First-principles data

Crystal & Case & Functional & Remark & Result \\
\hline
amorphous GaZnO_x (Ga/Zn = 1/2) & O atom (bonded to 1 Ga and 2 Zn; 3.93 Å from the defect) at interstitial H (charge -1; as H on metal; nearest metals Ga at 1.5 Å, Ga at 2.6 Å, Zn at 2.9 Å, Zn at 3.0 Å and Ga at 3.1 Å) & r²SCAN & not checked against measurements; a learned potential made the glass; usually not the lowest form at this charge; includes a lasting rearrangement of the glass; without the cell's charged background, about 0.2 eV higher per unit of positive charge; with the core hole its sign may differ & initial-state O 1s core-level binding energy shift relative to the O average in the defect-free film -0.66 eV; initial-state chemical shift of the O 1s XPS binding energy from the same atom's defect-free value 0.30 eV \\
non-crystalline In–Ga–Zn oxide with [In]:[Ga]:[Zn] = 2:1:1 & O atom (bonded to 4 In; 3.37 Å from the defect) at an O vacancy (charge +2; the missing O was bonded to 1 In, 2 Ga and 1 Zn; nearest metals In at 1.9 Å, Ga at 2.2 Å, Zn at 2.2 Å, Ga at 2.3 Å and Zn at 2.9 Å) & r²SCAN & not checked against measurements; a learned potential made the glass; without the cell's charged background, about 0.2 eV higher per unit of positive charge; with the core hole its sign may differ & initial-state O 1s core-level binding energy shift relative to the O average in the defect-free film 0.35 eV; initial-state chemical shift of the O 1s XPS binding energy from the same atom's defect-free value 0.09 eV \\
amorphous GaZnO_x (Ga/Zn = 2/1) & O atom (bonded to 2 Ga and 1 Zn; 3.16 Å from the defect) at an O vacancy holding one H (charge +1; as H on metal; the missing O was bonded to 3 Ga; nearest metals Ga at 1.7 Å, Ga at 2.1 Å, Ga at 3.0 Å, Ga at 3.0 Å and Zn at 3.1 Å) & r²SCAN & not checked against measurements; a learned potential made the glass; without the cell's charged background, about 0.2 eV higher per unit of positive charge; with the core hole its sign may differ & initial-state O 1s core-level binding energy shift relative to the O average in the defect-free film -0.20 eV; initial-state chemical shift of the O 1s XPS binding energy from the same atom's defect-free value 0.06 eV \\
amorphous InZnO_x (In/Zn = 5/1) & O atom (bonded to 4 In; 2.70 Å from the defect) at an O vacancy holding one H (charge +1; as H on metal; the missing O was bonded to 4 In; nearest metals In at 2.0 Å, In at 2.3 Å, In at 2.5 Å, In at 2.9 Å and Zn at 3.4 Å) & r²SCAN & not checked against measurements; a learned potential made the glass; without the cell's charged background, about 0.2 eV higher per unit of positive charge; with the core hole its sign may differ & initial-state O 1s core-level binding energy shift relative to the O average in the defect-free film 0.23 eV; initial-state chemical shift of the O 1s XPS binding energy from the same atom's defect-free value 0.13 eV \\
non-crystalline In–Ga–Zn oxide with [In]:[Ga]:[Zn] = 2:1:3 & O atom (neighbours Ga at 1.90 Å (which has 4 O), Zn at 2.00 Å (4 O), Zn at 2.08 Å (4 O), In at 2.45 Å (6 O), Zn at 2.50 Å (5 O)), defect-free quenched configuration #4 & r²SCAN & not checked against measurements; a learned potential made the glass & initial-state O 1s core-level binding energy shift relative to the O average in the defect-free film 0.41 eV \\
amorphous InGaZnO4 of low density (4.75 g/cm³) & O atom (bonded to 1 In and 2 Zn; 3.10 Å from the defect) at an O vacancy with one H 3.0 Å away (charge -1; as H on metal; the missing O was bonded to 2 In and 1 Zn; the metals nearest to the vacant site are In at 1.4 Å, In at 2.4 Å, Zn at 2.6 Å, Ga at 3.1 Å and In at 3.7 Å) & r²SCAN & not checked against measurements; a learned potential made the glass; metals trap two of the electrons, and in HSE06 such forms are almost never as stable as charge +1; without the cell's charged background, about 0.2 eV higher per unit of positive charge; with the core hole its sign may differ & initial-state O 1s core-level binding energy shift relative to the O average in the defect-free film -1.15 eV; initial-state chemical shift of the O 1s XPS binding energy from the same atom's defect-free value -0.47 eV \\
amorphous In-Ga-Zn oxide (In:Ga:Zn = 1:3:6) & O atom (bonded to 1 Ga and 2 Zn; to 1 Ga and 3 Zn without the defect; 2.49 Å from the defect) at an O vacancy (charge +2; the missing O was bonded to 1 In, 1 Ga and 2 Zn; nearest metals Ga at 2.2 Å, Zn at 2.2 Å, Zn at 2.3 Å, In at 2.5 Å and Zn at 2.9 Å) & r²SCAN & not checked against measurements; a learned potential made the glass; without the cell's charged background, about 0.2 eV higher per unit of positive charge; with the core hole its sign may differ & initial-state O 1s core-level binding energy shift relative to the O average in the defect-free film 0.08 eV; initial-state chemical shift of the O 1s XPS binding energy from the same atom's defect-free value 0.30 eV \\
amorphous InGaO_x (In/Ga = 2/1) & O atom (bonded to 2 In and 1 Ga; 3.70 Å from the defect) at interstitial H (charge +1; as a hydroxyl; nearest metals Ga at 2.4 Å, In at 2.6 Å, Ga at 2.7 Å, In at 2.7 Å and Ga at 2.8 Å) & r²SCAN & not checked against measurements; a learned potential made the glass; without the cell's charged background, about 0.2 eV higher per unit of positive charge; with the core hole its sign may differ & initial-state O 1s core-level binding energy shift relative to the O average in the defect-free film -0.01 eV; initial-state chemical shift of the O 1s XPS binding energy from the same atom's defect-free value 0.04 eV \\
amorphous InGaO_x (In/Ga = 3/1) & O atom (bonded to 2 In and 2 Ga; 3.46 Å from the defect) at interstitial H (charge -1; as a hydroxyl; nearest metals Ga at 2.7 Å, Ga at 2.7 Å, In at 2.8 Å, In at 2.8 Å and Ga at 3.2 Å) & r²SCAN & not checked against measurements; a learned potential made the glass; metals trap two of the electrons, and in HSE06 such forms are almost never as stable as charge +1; includes a lasting rearrangement of the glass; without the cell's charged background, about 0.2 eV higher per unit of positive charge; with the core hole its sign may differ & initial-state O 1s core-level binding energy shift relative to the O average in the defect-free film -0.07 eV; initial-state chemical shift of the O 1s XPS binding energy from the same atom's defect-free value -0.18 eV \\
amorphous InZnO_x (In/Zn = 1/1) & O atom (bonded to 2 In and 2 Zn; 3.38 Å from the defect) at interstitial H (charge -1; as a hydroxyl; nearest metals In at 2.2 Å, Zn at 2.3 Å, Zn at 2.3 Å, Zn at 2.5 Å and Zn at 2.8 Å) & r²SCAN & not checked against measurements; a learned potential made the glass; it may ionize in a larger cell; metals trap two of the electrons, and in HSE06 such forms are almost never as stable as charge +1; without the cell's charged background, about 0.2 eV higher per unit of positive charge; with the core hole its sign may differ & initial-state O 1s core-level binding energy shift relative to the O average in the defect-free film -0.35 eV; initial-state chemical shift of the O 1s XPS binding energy from the same atom's defect-free value 0.08 eV \\
amorphous InGaO_x (In/Ga = 1/2) & O atom (bonded to 1 In and 2 Ga; 2.71 Å from the defect) at an O vacancy holding one H (charge +1; as H on metal; the missing O was bonded to 3 Ga; nearest metals Ga at 1.6 Å, Ga at 2.8 Å, Ga at 2.9 Å, In at 3.1 Å and Ga at 3.5 Å) & r²SCAN & not checked against measurements; a learned potential made the glass; without the cell's charged background, about 0.2 eV higher per unit of positive charge; with the core hole its sign may differ & initial-state O 1s core-level binding energy shift relative to the O average in the defect-free film -0.07 eV; initial-state chemical shift of the O 1s XPS binding energy from the same atom's defect-free value -0.23 eV \\
amorphous In-Ga-Zn oxide (In:Ga:Zn = 5:1:3) & O atom (bonded to 1 Ga and 2 Zn; 3.95 Å from the defect) at two interstitial H from a split H2 (charge 0; as one H on metal and a hydroxyl; the metals nearest to either H are Zn at 1.7 Å, Zn at 2.0 Å, In at 2.5 Å, In at 2.6 Å and In at 2.6 Å) & r²SCAN & not checked against measurements; a learned potential made the glass; with the core hole its sign may differ & initial-state O 1s core-level binding energy shift relative to the O average in the defect-free film 0.08 eV; initial-state chemical shift of the O 1s XPS binding energy from the same atom's defect-free value 0.26 eV \\